First-principles data

Calculations on Cd₅ZnS₃Se₃ (space group P3m1) with TPSS yield a m_e* of 0.11 m₀.
Calculations on Sr₂ZnWO₆ (space group I4/m) with DFT-PBEsol yield a m_e* of 1.80 m₀.
Calculations on Rb₂BaZn₂S₄ (space group P1̄) (P1̄-ordered, unlike-pair fraction 50%) with DFT-PBEsol yield a m_e* of 0.28 m₀.
Calculations on stibnite Sb₂S₃ (space group Pnma) ((100) biaxial strain, ε = -1.5%) with r2SCAN+D3(BJ) yield a m_e* of 0.41 m₀.